First-principles data

Task: estimate the DFT (r2SCAN) result for a HfTiN2(1 1 0) slab in P4/mmm, no. 123 (8.7 Å slab).
Answer: work function 2.09 eV

Q: What does DFT-PBE give for a (100)-cut slab of Ag3Sn (~7 Å thick, outermost Ag replaced by Pd) (remark: doubtful)?
A: The work function is 4.50 eV.

Task: estimate the DFT-PBE result for a (111)-cut slab of Co (~14 Å thick, outermost Co replaced by Ni).
Answer: work function 4.85 eV

Task: estimate the DFT-PBE result for a TaNbSb2(0 1 0) slab in Imm2, no. 44 (3.7 Å slab).
Answer: work function 4.81 eV

Task: estimate the DFT-PBEsol result for a CoNi2Cu(1 1 0) slab in Pmm2, no. 25 (4.0 Å slab).
Answer: work function 5.10 eV

Task: estimate the DFT-PBE result for a MoSi2-type Ti2Zn(0 0 1) slab in I4/mmm, no. 139 (21.4 Å slab).
Answer: work function 4.04 eV

Task: estimate the optB86b-vdW result for a MnNbP2(10-10) slab in P-3m1, no. 164 (11.5 Å slab).
Answer: work function 5.10 eV

Q: What does DFT-PBE give for a Fe2Ni3(0 0 1) slab in Immm, no. 71 (6.3 Å slab)?
A: The work function is 4.51 eV.

Task: estimate the DFT (r2SCAN) result for the (11-20) surface of TaMoCN in P-6m2 (5.4 Å film).
Answer: work function 3.95 eV

Q: What does PBE+U give for a corundum-type Ti2O3(0001) slab (9.3 Å slab)?
A: The work function is 3.49 eV.
Measurements on Ti2O3 (R-3c) find a work function of 3.9 eV (single crystal, (10-12) face, UHV cleaved).

Q: What does DFT (r2SCAN) give for a SrCu2Ga(11-20) slab in R-3m, no. 166 (4.2 Å slab)?
A: The work function is 3.25 eV.

Task: estimate the r²SCAN+SOC result for a TaPbS2(11-20) slab in P6_3/mmc, no. 194 (5.1 Å slab).
Answer: work function 4.22 eV

Q: What does DFT-PBE give for a B27-TiB(0 0 1) slab (6.7 Å slab)?
A: The work function is 3.67 eV.

Task: estimate the r²SCAN+rVV10 result for a TiZrCN(1 1 0) slab in P4/mmm, no. 123 (6.7 Å slab).
Answer: work function 3.02 eV

Q: What does optB88-vdW give for a Nb3CN2(0 1 0) slab in Immm, no. 71 (6.6 Å slab)?
A: The work function is 3.54 eV.

Q: What does DFT-PBE give for a SnSb(1 0 0) slab in P4/mmm, no. 123 (15.5 Å slab)?
A: The work function is 4.02 eV.

Task: estimate the DFT-PBEsol result for a Ba2CuO3(0 1 0) slab in Immm, no. 71 (6.2 Å slab).
Answer: work function 3.01 eV

Q: What does DFT (r2SCAN) give for a Ta2Mo3(0 1 0) slab in Fmmm, no. 69 (6.9 Å slab)?
A: The work function is 4.81 eV.

Q: What does DFT-PBEsol give for an AgAuSn(1 0 0) slab in I4mm, no. 107 (7.3 Å slab)?
A: The work function is 4.46 eV.

Task: estimate the DFT (r2SCAN) result for an anti-CdI2-type CTa2(11-20) slab (4.6 Å slab).
Answer: work function 3.66 eV

Task: estimate the DFT (LDA) result for a NiAg2Al3(1 1 0) slab in P4/mmm, no. 123 (6.3 Å slab).
Answer: work function 4.55 eV

Q: What does hybrid DFT (HSE06) give for a (10-10)-cut slab of TaN (~8 Å thick) (remark: doubtful: this k-mesh is coarse for a metal)?
A: The work function is 4.43 eV.

Task: estimate the vdW-DF result for the (100) surface of D022 VAl3 in I4/mmm (3.8 Å film).
Answer: work function 4.07 eV

Q: What does DFT-PBEsol give for a Ta2NbGe3Si3(0 0 1) slab in C2, no. 5 (20.0 Å slab)?
A: The work function is 4.45 eV.

Task: estimate the DFT (r2SCAN) result for a (110)-cut slab of TiNbRu2 (~9 Å thick, outermost Ru replaced by Co).
Answer: work function 4.13 eV

Q: What does PW91 give for a ZrTi2C(11-20) slab in P6_3/mmc, no. 194 (4.5 Å slab)?
A: The work function is 2.78 eV.

Task: estimate the DFT-PBE result for a VCoAg(1 0 0) slab in Imm2, no. 44 (5.9 Å slab) (remark: doubtful).
Answer: work function 4.22 eV

Task: estimate the RPBE result for the (010) surface of ZrTiNiSi3 in Amm2 (7.4 Å film).
Answer: work function 3.84 eV

Task: estimate the DFT (LDA) result for a PdSn4(0 0 1) slab in Ccce, no. 68 (6.5 Å slab).
Answer: work function 4.47 eV

Q: What does PW91 give for a Li2AgP(0001) slab in P6_3/mmc, no. 194 (3.8 Å slab) (remark: doubtful)?
A: The work function is 1.99 eV.

Task: estimate the RPBE result for a Ca2WN2(0 1 0) slab in C2/m, no. 12 (7.8 Å slab).
Answer: work function 2.31 eV

Task: estimate the DFT (r2SCAN) result for a (001)-cut slab of HfC (~12 Å thick).
Answer: work function 4.18 eV